DFT results

| Crystal | Symmetry | Method | Result |
|---|---|---|---|
| tetragonal V4Mn5Si | P4/mmm, #123 | r²SCAN | free-carrier plasma energy without interband screening 3.92 eV; lowest bare plasma energy over all polarisations 2.24 eV; lowest-energy plasmon 16.42 eV; absorptance averaged over the solar spectrum in the opaque limit 46 %; T_lum (film thickness 10 nm) 24 %; spectral extent of optical hyperbolicity 0.00 eV |
| tetragonal YPtCuAl2 | I4mm, #107 | r²SCAN | free-carrier plasma energy without interband screening 5.70 eV; lowest bare plasma energy over all polarisations 4.73 eV; lowest-energy plasmon 14.79 eV; −ε′/ε″ (633 nm) 0.86; absorptance averaged over the solar spectrum in the opaque limit 31 %; T_lum (film thickness 10 nm) 37 % |
| orthorhombic LaRh2GeN | Cmcm, #63 | r²SCAN | free-carrier plasma energy without interband screening 3.13 eV; lowest bare plasma energy over all polarisations 2.92 eV; lowest-energy plasmon 15.20 eV; −ε′/ε″ (633 nm) 0.08; absorptance averaged over the solar spectrum in the opaque limit 43 %; T_lum (film thickness 10 nm) 30 % |
| tetragonal La2CuAu3Si4 | P-4m2, #115 | r²SCAN | free-carrier plasma energy without interband screening 4.27 eV; lowest bare plasma energy over all polarisations 2.94 eV; lowest-energy plasmon 13.72 eV; absorptance averaged over the solar spectrum in the opaque limit 44 %; T_lum (film thickness 10 nm) 23 %; spectral extent of optical hyperbolicity 0.00 eV |
| Mg3CuAu2 | Cmmm | r²SCAN | free-carrier plasma energy without interband screening 8.12 eV; lowest bare plasma energy over all polarisations 7.99 eV; lowest-energy plasmon 8.54 eV; −ε′/ε″ (633 nm) 1.9; absorptance averaged over the solar spectrum in the opaque limit 15 %; T_lum (film thickness 10 nm) 24 % |
| La2Re3B7 | Pcca | r²SCAN | free-carrier plasma energy without interband screening 1.46 eV; lowest bare plasma energy over all polarisations 1.34 eV; lowest-energy plasmon 17.66 eV; absorptance averaged over the solar spectrum in the opaque limit 49 %; T_lum (film thickness 10 nm) 23 %; spectral extent of optical hyperbolicity 0.00 eV |
| orthorhombic Cu6GaSn | Pmm2, #25 | r²SCAN | free-carrier plasma energy without interband screening 7.91 eV; lowest bare plasma energy over all polarisations 7.50 eV; lowest-energy plasmon 14.81 eV; −ε′/ε″ (633 nm) 1.6; absorptance averaged over the solar spectrum in the opaque limit 25 %; T_lum (film thickness 10 nm) 48 % |
| Zr2Zn2InGa | P-6m2 | r²SCAN | free-carrier plasma energy without interband screening 3.23 eV; lowest bare plasma energy over all polarisations 2.42 eV; lowest-energy plasmon 14.86 eV; absorptance averaged over the solar spectrum in the opaque limit 48 %; T_lum (film thickness 10 nm) 28 %; spectral extent of optical hyperbolicity 0.00 eV |
| cubic Y4AlSe3 | Pm-3m, #221 | r²SCAN | free-carrier plasma energy without interband screening 3.30 eV; lowest-energy plasmon 12.21 eV; −ε′/ε″ (633 nm) 0.09; absorptance averaged over the solar spectrum in the opaque limit 53 %; T_lum (film thickness 10 nm) 49 %; average interband ε₂ between 800 and 2500 nm 22 |
| Ca2NiGa3 | Cm | r²SCAN | free-carrier plasma energy without interband screening 3.78 eV; lowest bare plasma energy over all polarisations 2.74 eV; lowest-energy plasmon 13.04 eV; −ε′/ε″ (633 nm) 0.03; absorptance averaged over the solar spectrum in the opaque limit 42 %; T_lum (film thickness 10 nm) 23 % |
| tetragonal SrNiRuP2 | I-4m2, #119 | r²SCAN | free-carrier plasma energy without interband screening 3.98 eV; lowest bare plasma energy over all polarisations 2.91 eV; lowest-energy plasmon 16.52 eV; absorptance averaged over the solar spectrum in the opaque limit 50 %; T_lum (film thickness 10 nm) 38 %; spectral extent of optical hyperbolicity 0.00 eV |
| orthorhombic Cu4ZnAl3 | Pmma, #51 | r²SCAN | free-carrier plasma energy without interband screening 6.58 eV; lowest bare plasma energy over all polarisations 6.35 eV; lowest-energy plasmon 16.19 eV; −ε′/ε″ (633 nm) 0.20; absorptance averaged over the solar spectrum in the opaque limit 30 %; T_lum (film thickness 10 nm) 11 % |